{"formula": "Pb3Si2GeC6", "sg": "P31m, no. 157", "xc": "PET-MAD-S 1.6+D3(BJ) (machine-learned potential)", "volume [Å³/atom]": 14.4}